First-principles data

Within r2SCAN+rVV10//rev-vdW-DF2, the elementary step Ti(NH)Br* → Ti(NH)* + Br* at the N/Ti-terminated (100) surface of TiN (remark: the same calculation in rev-vdW-DF2 missed its lab check; the top lies below the separated reactants or products) is found to have a forward activation barrier from the adsorbed reactant of 1.41 eV.

Within r2SCAN-D4//PBE0-D3(BJ), the gas-phase reaction [In(SiMe3)3]2 → 2 In(SiMe3)3 (remark: not checked against measurements) is found to have a dissociation enthalpy at 298 K of 102.3 kJ mol⁻¹.